Simulation summary

1. PbCrO3 (Pm-3m, No. 221): r²SCAN+U unscreened plasma energy of free electrons 2.65 eV, lowest plasmon 1.39 eV, width of clear window above plasmon 0.00 eV, sunlight absorbed by an opaque piece 69 %, daylight through a 10 nm film 82 %, mean interband ε2 from 800 to 2500 nm 9.4
2. CaPdIn6 (P4/mmm): r²SCAN unscreened plasma energy of free electrons 5.37 eV, least unscreened plasma energy over polarisations 5.04 eV, lowest plasmon 11.53 eV, plasmonic quality −ε1/ε2 at 633 nm 0.23, sunlight absorbed by an opaque piece 32 %, daylight through a 10 nm film 15 %
3. Ca2Mn2Si2C (I4/mmm): r²SCAN+rVV10 unscreened plasma energy of free electrons 1.82 eV, least unscreened plasma energy over polarisations 1.55 eV, lowest plasmon 14.72 eV, sunlight absorbed by an opaque piece 49 %, daylight through a 10 nm film 31 %, width of hyperbolic range 0.00 eV
4. Hf4GeC2Bi (P-6m2, No. 187): r²SCAN unscreened plasma energy of free electrons 5.43 eV, least unscreened plasma energy over polarisations 2.61 eV, lowest plasmon 7.84 eV, plasmonic quality −ε1/ε2 at 633 nm 0.16, sunlight absorbed by an opaque piece 40 %, daylight through a 10 nm film 29 %
5. MgIrB (P6222): r²SCAN unscreened plasma energy of free electrons 2.06 eV, lowest plasmon 20.62 eV, sunlight absorbed by an opaque piece 53 %, daylight through a 10 nm film 25 %, width of hyperbolic range 0.00 eV, mean interband ε2 from 800 to 2500 nm 18
6. TiTaWRu (P4mm, No. 99): r²SCAN unscreened plasma energy of free electrons 5.56 eV, least unscreened plasma energy over polarisations 4.98 eV, lowest plasmon 16.13 eV, sunlight absorbed by an opaque piece 39 %, daylight through a 10 nm film 17 %, width of hyperbolic range 0.00 eV
7. FeB-type YPt: r²SCAN unscreened plasma energy of free electrons 3.87 eV, least unscreened plasma energy over polarisations 3.13 eV, lowest plasmon 12.60 eV, sunlight absorbed by an opaque piece 45 %, daylight through a 10 nm film 33 %, width of hyperbolic range 0.00 eV
8. La3AgAu3 (Imm2): r²SCAN unscreened plasma energy of free electrons 3.25 eV, least unscreened plasma energy over polarisations 2.44 eV, lowest plasmon 11.57 eV, plasmonic quality −ε1/ε2 at 633 nm 0.67, sunlight absorbed by an opaque piece 39 %, daylight through a 10 nm film 40 %